First-principles data

Crystal; Symmetry; System; Functional; Density of states N(E) averaged over approximately EF ± 0.4 eV [states/eV per atom]
orthorhombic MnAl6; -; W replacing Mn (W_Mn), 1 in every 4 substituted; HSE06; 0.227
Ca2RuPt3Si4; P-4m2; neutral Ca-on-Si antisite (site 2 of 3), 40-atom cell; GGA-PBEsol; 0.380
Ti4AlCN2; P63/mmc; P replacing N (P_N), x_P = 25%; GGA-PBEsol; 0.434
Y2CuZnAs2O2; P-4m2; neutral Zn vacancy (V_Zn), 32-atom simulation cell; r2SCAN+SOC; 0.292